DFT results

compound; space group; method; CBM effective mass [m_0]
monazite terbium phosphate; -; r²SCAN; 1.40
GaS2; P-1; r²SCAN+rVV10; 0.43
CuUF₆; P1̄; r²SCAN+U; 1.80
Ba₂AmTiO₆; Fm3̄m; r²SCAN; 15.00
NaLi₂AlF₆; R3; r²SCAN; 0.64
TlTcBr6; C2/m; r²SCAN+rVV10; 0.61
CsTlNiF6; Imma; r²SCAN+U; 0.87
C₆H₄N₂S₃; Cc; r²SCAN+rVV10; 4.60
NbS₂I₂; P1̄; r²SCAN+rVV10; 1.30
Y₃Fe₂Ga₃O₁₂ garnet; -; r²SCAN+U; 13.00
K4Ag2AsP; Amm2; r²SCAN+rVV10; 0.40
PbCrSbO₆; P3̄1c; r²SCAN+U; 0.26
RbNpSe₂; R3̄m; r²SCAN+rVV10; 0.49
Sr2FeGaO5; Cmc21; r²SCAN+U; 5.50
Ba₃LaInW₂O₁₂; R3m; r²SCAN; 2.50
Nd₃BeCrS₇; P6₃; r²SCAN; 3.60
C₁₅H₁₂N₄O₄; P1̄; r²SCAN+rVV10; 5.40
Pa2OBr8; Immm; r²SCAN+rVV10; 30.00
LaMg₂TaN₄; Pmn2₁; r²SCAN; 0.57
NaScIn₂F₆; R3m; r²SCAN; 0.49
LiBaAuS₂; P2/c; r²SCAN+rVV10; 0.45
Ba₂CaSnTe₄; P2/m; r²SCAN+rVV10; 0.42
C₁₀H₁₃ClN₄O; Cc; r²SCAN+rVV10; 11.00
LiH₂At; Cmcm; r²SCAN+rVV10; 0.50